First-principles data

PBEsol predicts that Y3Ni2ZnAl3 (space group P-62m) has an average DOS within approximately ±0.2 eV of the Fermi level of 0.551 states/eV per atom.
r2SCAN+D3(BJ) predicts that TeSe3O8 (space group Pm) (uniaxial [010] strain of -1%) has a strong-absorption onset (α = 10 μm⁻¹) of 4.346 eV, a power reflection coefficient at 589 nm of 14.23 %, an index of refraction n for 589 nm light of 2.212, an optical constant k at λ = 589 nm of 0.000, an index of refraction n for 193 nm light of 2.259 and an optical constant k at λ = 193 nm of 1.464.